O-deficient, Mg-doped monoclinic Hf0.5Zr0.5O2 (P21/c), 3.12% of cation sites holding Mg and 1.56% of O sites empty for charge neutrality, coherent with the (111) plane of the polar phase at +3% biaxial strain, in its own most stable orientation, one SQS supercell (Zr16Hf15MgO63)
functional: r2SCAN+rVV10
average Born effective charge of Mg: 2.28 e
average Born effective charge of Hf: 5.16 e
average Born effective charge of Zr: 5.24 e
average Born effective charge of O: -2.59 e

ZrO2 in the tetragonal P42/nmc structure with Mg replacing 3.12% of the cations, charge-balanced by vacancies on 1.56% of the O sites, coherent with the (111) plane of the polar phase at -2% biaxial strain, in its own most stable orientation, one SQS supercell (Zr31MgO63)
functional: r2SCAN+rVV10
average Born effective charge of Mg: 2.33 e
average Born effective charge of Zr: 5.40 e
average Born effective charge of O: -2.69 e

wurtzite ZnO doped with 75% Mg on the cation sites, zero stress, one Mg36Zn12O48 special quasirandom structure (SQS)
functional: r2SCAN+rVV10
(Z*11 + Z*22)/2 of Mg, mean, with axis 3 along c: 1.83 e
mean Born dynamical charge of Mg along [0001] or [001] (c axis): 1.92 e
(Z*11 + Z*22)/2 of Zn, mean, with axis 3 along c: 1.93 e
mean Born dynamical charge of Zn along [0001] or [001] (c axis): 1.98 e
(Z*11 + Z*22)/2 of O, mean, with axis 3 along c: -1.86 e
mean Born dynamical charge of O along [0001] or [001] (c axis): -1.94 e

polar orthorhombic (Pca21) HfO2 with Mg on 9.38% of the cation sites and compensating vacancies on 4.69% of the O sites, stress-free, one quasi-random Hf29Mg3O61 cell
functional: r2SCAN+rVV10
average Born effective charge of Mg: 2.27 e
average Born effective charge of Hf: 5.10 e
average Born effective charge of O: -2.54 e